| Compound | Space group | Case | Theory | Remark | Thermopower at 900 K for a doping level of 1e+18 cm⁻³ [μV/K] | Thermopower at 900 K for a doping level of 1e+19 cm⁻³ [μV/K] | Thermopower at 900 K for a doping level of 1e+20 cm⁻³ [μV/K] | Thermopower at 900 K for a doping level of 1e+21 cm⁻³ [μV/K] |
|---|---|---|---|---|---|---|---|---|
| B4 Ba1 O12 Sb2 | No. 15 | n-type conduction | r2SCAN+SOC | - | -595 | -398 | -209 | -56 |
| Au2 F8 Zn1 | No. 14 | free holes | HSE06+SOC | The holes are so heavy that they may hop rather than move in bands, which the calculation assumes | 864 | 666 | 467 | 267 |
| W2MoTe4Se2 | P3m1 | holes | r2SCAN+SOC | The undoped crystal's own electrons and holes change the coefficient by 10 μV/K or more up to 10¹⁸ per cm³ at 300 K, up to 10¹⁹ at 600 K and up to 10²⁰ at 900 K, and the second set's often at heavier doping and lower temperature too. Those values, of which some even have their sign reversed, hang on the gap, and on giving electrons and holes the same relaxation time. r2SCAN usually makes a gap too narrow. HSE06 gives these bands a gap of 0.38 eV | -93 | -49 | 130 | 111 |
| KH | Fm-3m | electrons | HSE06+SOC | - | -679 | -481 | -286 | -115 |